{"compound": "Al1 Ga4 N1 P4", "space_group": "Cm", "method": "SCAN", "remark": "doubtful: it includes the strain energy of another functional's geometry", "alloy formation enthalpy from the Imm2 parent compounds Ga5NP4 and Al5NP4 [meV per atom]": -12.66}